Computed values

- sodium tellurate dihydrate (Na2H4TeO6) (C2/m, no. 12): DFT-HSE06 calculated least direct gap 5.21 eV
- 6H-perovskite Ir2CeBa3O9: DFT-r2SCAN calculated least direct gap 0.44 eV
- AlCl3 (C2/m), no spin: DFT-r2SCAN calculated least direct gap 6.03 eV
- CdSe (P63/mmc): DFT-HSE06 calculated least direct gap 1.40 eV, calculated band gap with spin-orbit coupling 1.10 eV [experimental value: CdSe (P63mc): band gap = 1.7 eV (bulk); CdSe (phase not stated): band gap = 1.74 eV (bulk, direct)]
- PbBO3 (R-3, no. 148): DFT-HSE06 calculated least direct gap 3.31 eV, calculated band gap with spin-orbit coupling 2.54 eV
- Sc2RbCsO4 (P-6m2, no. 187): DFT-HSE06 calculated least direct gap 4.66 eV
- Si4O7Te (Cmc21, no. 36): DFT-HSE06 calculated least direct gap 4.55 eV
- CdAc3NaO6 (R-3c, no. 167): DFT-HSE06 calculated least direct gap 4.52 eV